Simulation summary

amorphous SiO2 with 4.1 OH per 100 Å² of surface, reaction O-[C3H9Si]* + AlCl3 → O-AlCl2* + [C3H9Si]Cl at a full inhibitor layer of (dimethylamino)trimethylsilane (bound by SiMe3(NMe2) + H* → SiC3H9* + C2H7N; 2.8 per nm²), less one molecule per cell,, 1.45 nm² periodic slab, gas held at 10 Pa by transition-state theory on r2SCAN+rVV10 (remark: not checked against measurements; one patch of a glass that a learned potential made; the slab has a lower form; with estimated vibrations) → log10 A (s⁻¹), reaction from the adsorbed state, 250 °C 13.1, log10(k/s⁻¹) from the adsorbed state at 250 °C -2.3
gas-phase dissociation AlH3(CO)⁺ (in loosely held pieces) → AlH2(CO)⁺ + H by ωB97M-V//ωB97X-D3(BJ) (remark: not checked against measurements) → E_diss at 0 K 1.10 eV
gas-phase reaction Sn(NMe2)4 + H2O → Sn(NMe2)3(OH) + HNMe2 by transition-state theory on ωB97M(2)//PBE0-D3(BJ) (remark: not checked against measurements; the reactants first form a complex; the barrier from the reactants' complex may be much higher) → lg(k′/s⁻¹) at 200 °C and 100 Pa coreactant partial pressure, pseudo-first-order 2.5, lg(k′/s⁻¹) at 300 °C and 100 Pa coreactant partial pressure, pseudo-first-order 2.5, lg(k′/s⁻¹) at 400 °C and 100 Pa coreactant partial pressure, pseudo-first-order 2.6
stacking fault on (1 1 0) with displacement vector 1/4[1 -1 1] in C11b MoSi2 by r2SCAN + Landauer transport (remark: this method missed its lab check on pure metals' clean boundaries; sensitive to the cell, as the crystal has few channels) → resistance-area product 44.4 fΩ m², R̄ 83.5 %, area-normalised Landauer conductance, G/A 0.01878 ×10¹⁵ S/m²
the reaction H2O* → OH* + H* on Al/Ni-terminated NiAl(110) by rev-vdW-DF2 (remark: this method missed its lab check) → forward barrier Ea,fwd, referenced to the adsorbed reactant 0.56 eV, transition-state level on the energy profile, with the gas-phase reactant as zero 0.01 eV
isolated Sn atom on substrate-free 1H-WS2 single layer with two side-by-side through-thickness S divacancies, adsorbed state, 77-atom supercell of the sheet by r2SCAN+rVV10 → highest occupied eigenvalue aligned to the electrostatic vacuum potential on the atom's side -5.62 eV, ε_LUMO relative to E_vac on the atom's side -4.90 eV
subsurface interstitial H under the Mo(110) surface, the most weakly bound atom of an adsorbed layer of 14.3 H atoms/nm² (8 per cell), with the others left on the surface, most stable site up to 2.15 Å deep by BEEF-vdW on rescaled rev-vdW-DF2 geometries (remark: the same calculation in rev-vdW-DF2 missed its lab check on pure metals) → energy relative to adsorbed H 1.07 eV
S in the symmetric tilt Σ3(111)/[1-10] GB of fcc Rh, solute coverage of one atom per 0.75 nm² by PBEsol (remark: the same calculation in r2SCAN missed its lab check) → minimum segregation energy over all sites, relative to a substitutional site in bulk Rh (negative if bound) -0.10 eV
the gas-phase dissociative ionization e⁻ + SiCl3(NEt2) → SiCl3 + NEt2⁺ (rearranged) + 2 e⁻ by r2SCAN-D4//ωB97X-D3(BJ) (remark: not checked against measurements) → thermodynamic threshold energy at 0 K 9.02 eV
gas-phase dissociation GeMe2Br → GeMe2 + Br by PBE0-D3(BJ)//ωB97X-D3(BJ) (remark: not checked against measurements; a structure keeps a stray imaginary mode) → bond dissociation energy D_0 2.71 eV
gas-phase ion-pair formation e⁻ + SiH2(OEt) → SiH(OEt)⁺ + H⁻ + e⁻ by r2SCAN-D4//ωB97X-D3(BJ) (remark: not checked against measurements) → thermodynamic threshold energy at 0 K 9.89 eV
an isolated pair of neutral P and Te atoms, lowest electronic state found, relative to the separate atoms by scalar-relativistic LDA (remark: not checked against measurements) → interaction potential at an internuclear distance of 2 Å -3.566 eV, interaction potential at an internuclear distance of 2.2 Å -4.392 eV